Crystal & System & Functional & Hf charge in Knizia's intrinsic atomic orbital scheme [e] & Intrinsic atomic orbital charge on the triethanolamine ligand [e] & Mean IAO charge of the aqua ligands [e] & net charge of the coordinated OH group in the intrinsic atomic orbital basis [e] & Highest IAO charge on any H atom [e] \\
\hline
[Hf(C6H12NO3)(OH)(H2O)2] species in an aqueous medium & capped octahedral, singlet, ligand bound by 3 alcohol O and 1 amine N; ligand, in any protonation state: triethanolamine & ωB97M-V/SMD//B3LYP-D4 with no outer waters & 1.63 & -1.38 & 0.16 & -0.56 & 0.430 \\